Simulation summary

Compound  Symmetry  System  Functional  Result
CaBePH  P3m1  -  HSE  electron band mass 0.49 m₀
CsClF6  R-3, rhombohedral  (0001) in-plane biaxial strain of +0.8%  r2SCAN+D3(BJ)-ATM  mean atomic volume 17 Å³/atom